DFT results

CuZn32Te32 (space group R3m, No. 160) by r2SCAN → cell volume per atom 28.3 Å3/atom
Lu2MoO6 (space group P321, No. 150) by r2SCAN+U → bulk modulus B0 128 GPa
Ag2Zn11Al3 (space group P-6m2, No. 187) by r2SCAN+rVV10 → total magnetic moment per atom 0.00 μB per atom
LiMgZnInO4 (space group I-4m2) by r2SCAN → total magnetic moment per atom 0.00 μB per atom
baddeleyite (ZrO2) by r2SCAN → total magnetic moment per atom 0.00 μB per atom
wolframite-type MgMoO4, (11-1) facet by r2SCAN+rVV10 → surface energy γ 0.99 J m-2
In5Zr8N11 (space group P-3m1, No. 164) by r2SCAN → total magnetic moment per atom 0.00 μB per atom
Ca3V2O8 (space group R-3m, No. 166) by G0W0@r2SCAN → minimum vertical band gap from one-shot GW with spin-orbit coupling 6.09 eV, lowest direct bandgap relative to the fundamental bandgap (one-shot GW with spin-orbit interaction) 0.25 eV
rock-salt LaO (space group Fm-3m) by SCAN → computed E_gap 0.00 eV [lab value: band gap = 0 eV (NaCl type, metallic, no gap)]
Zr4VMoC2N2 (space group Pmma), (001) surface by r2SCAN → work function 2.30 eV
MnSi2 (space group Cmce, No. 64), (101) facet by r2SCAN → work function 4.88 eV
Ti2GeO6 (space group I41/amd) by HSE06 → computed E_gap 3.77 eV